DFT results

Within r²SCAN with HSE06's shift, melt-quenched amorphous Ge$_{25}$Te$_{25}$Se$_{50}$ (at.%) (remark: a learned potential made the glass; this method failed a lab check: Tauc gap, between like materials) is found to have a computed Tauc gap of 1.13 eV.
melt-quenched amorphous (ZnO)$_{0.476}$(SiO$_2$)$_{0.317}$(WO$_3$)$_{0.148}$(In$_2$O$_3$)$_{0.058}$ was studied in r²SCAN+rVV10 (remark: a learned potential made the glass), where its density equals 4.904 g/cm³, its Young's modulus equals 73.8 GPa, its mean coordination of the cations equals 4.43, its mean bond length equals 1.887 Å and its formation energy equals -2.22 eV/atom.
Within r²SCAN+rVV10, melt-quenched amorphous (ZnO)$_{0.52}$(SiO$_2$)$_{0.28}$(WO$_3$)$_{0.2}$ (remark: a learned potential made the glass) is found to have a density of 4.914 g/cm³, a Young's modulus of 61.3 GPa, a mean coordination of the cations of 4.36, a mean bond length of 1.856 Å and a formation energy of -2.21 eV/atom.
Within DFT-r2SCAN, melt-quenched amorphous (SiO$_2$)$_{0.758}$(K$_2$O)$_{0.186}$(Al$_2$O$_3$)$_{0.056}$ (remark: a learned potential made the glass) is found to have a static dielectric constant of 5.51.
amorphous Si67K17Na16 oxide was studied in r²SCAN+rVV10 (remark: a learned potential made the glass), where its density equals 2.324 g/cm³, its Young's modulus equals 45.5 GPa, its mean coordination of the cations equals 4.63, its mean bond length equals 2.078 Å and its formation energy equals -2.82 eV/atom.
Within r²SCAN+rVV10, melt-quenched amorphous (ZrO$_2$)$_{0.625}$(La$_2$O$_3$)$_{0.25}$(HfO$_2$)$_{0.125}$ (remark: a learned potential made the glass) is found to have a density of 6.204 g/cm³, a Young's modulus of 109 GPa, a mean coordination of the cations of 6.63, a mean bond length of 2.281 Å and a formation energy of -3.72 eV/atom.
melt-quenched amorphous Ge$_{18}$As$_{30}$Te$_{52}$ was studied in r²SCAN+rVV10 (remark: a learned potential made the glass), where its density equals 5.245 g/cm³, its Young's modulus equals 20.3 GPa, its mean coordination equals 2.68, its mean bond length equals 2.614 Å and its formation energy equals 0.0809 eV/atom.
melt-quenched amorphous (Al$_2$O$_3$)$_{0.418}$(SiO$_2$)$_{0.582}$ was studied in DFT-r2SCAN (remark: a learned potential made the glass), where its static dielectric constant equals 6.33.
melt-quenched amorphous Si$_{0.69}$Al$_{0.24}$Ca$_{0.07}$O$_{1.272}$N$_{0.359}$ was studied in r²SCAN+rVV10 (remark: a learned potential made the glass), where its density equals 2.654 g/cm³, its Young's modulus equals 108 GPa, its mean coordination of the cations equals 4.20, its mean bond length equals 1.778 Å and its formation energy equals -2.58 eV/atom.
melt-quenched amorphous Ge$_{29}$Se$_{71}$ was studied in r²SCAN with HSE06's shift (remark: a learned potential made the glass), where its refractive index at 1550 nm equals 2.397.
Within DFT-r2SCAN, a-Fe$_{59}$Ta$_{15}$Co$_5$P$_{21}$ (remark: a learned potential made the glass) is found to have a density of 9.126 g/cm³, a mean coordination of 12.0, a mean bond length of 2.611 Å and a formation energy of -0.152 eV/atom.
Within DFT-r2SCAN, melt-quenched amorphous Sb$_{40}$Te$_{24}$Se$_{36}$ (remark: a learned potential made the glass) is found to have a static dielectric constant of 38.4.
Within r²SCAN+rVV10, melt-quenched amorphous SiO$_{0.58}$N$_{0.947}$ (remark: a learned potential made the glass) is found to have a density of 2.924 g/cm³, a Young's modulus of 202 GPa, a mean coordination of the cations of 4.04, a mean bond length of 1.711 Å and a formation energy of -1.68 eV/atom.
Within DFT-r2SCAN, amorphous Fe76P24 (remark: a learned potential made the glass) is found to have a density of 7.036 g/cm³, a mean coordination of 12.1, a mean bond length of 2.558 Å and a formation energy of -0.143 eV/atom.
melt-quenched amorphous As$_{12}$Te$_{50}$Se$_{38}$ was studied in r²SCAN+rVV10 (remark: a learned potential made the glass), where its density equals 5.178 g/cm³, its Young's modulus equals 16.8 GPa, its mean coordination equals 2.24, its mean bond length equals 2.617 Å and its formation energy equals 0.0717 eV/atom.
Within r²SCAN with HSE06's shift, melt-quenched amorphous As$_{40}$Te$_{25}$Se$_{35}$ (remark: a learned potential made the glass; this method failed a lab check: Tauc gap, between like materials) is found to have a computed Tauc gap of 1.08 eV.
amorphous B64Si19Al17 oxynitride with 50% N was studied in DFT-r2SCAN (remark: a learned potential made the glass), where its static dielectric constant equals 5.79.
a-Co$_{37}$Fe$_{28}$B$_{35}$ was studied in DFT-r2SCAN (remark: a learned potential made the glass), where its density equals 7.530 g/cm³, its mean coordination equals 11.8, its mean bond length equals 2.349 Å and its formation energy equals -0.0478 eV/atom.
Within DFT-r2SCAN, amorphous Co70B23C7 (remark: a learned potential made the glass) is found to have a density of 8.078 g/cm³, a mean coordination of 11.6, a mean bond length of 2.346 Å and a formation energy of 0.0784 eV/atom.
melt-quenched amorphous (ZnO)$_{0.58}$(GeO$_2$)$_{0.23}$(WO$_3$)$_{0.19}$ was studied in r²SCAN+rVV10 (remark: a learned potential made the glass), where its density equals 5.664 g/cm³, its Young's modulus equals 71.6 GPa, its mean coordination of the cations equals 4.48, its mean bond length equals 1.904 Å and its formation energy equals -1.83 eV/atom.
melt-quenched amorphous Ge$_{25}$As$_9$Te$_{66}$ was studied in a learned potential, where its density equals 5.280 g/cm³, its number density equals 29.14 atoms/nm³ and its mean coordination equals 2.705.
melt-quenched amorphous (Al$_2$O$_3$)$_{0.491}$(Y$_2$O$_3$)$_{0.327}$(SiO$_2$)$_{0.182}$ was studied in DFT-HSE06 (remark: a learned potential made the glass), where its computed gap with tail states equals 5.39 eV.
amorphous As27Ge18Si10Te36.9Se8.1 was studied in a learned potential, where its density equals 4.777 g/cm³, its number density equals 32.11 atoms/nm³ and its mean coordination equals 2.869.
Within DFT-r2SCAN, amorphous Co40Fe40Hf20 (remark: a learned potential made the glass) is found to have a density of 10.19 g/cm³, a mean coordination of 12.6, a mean bond length of 2.666 Å and a formation energy of -0.0402 eV/atom.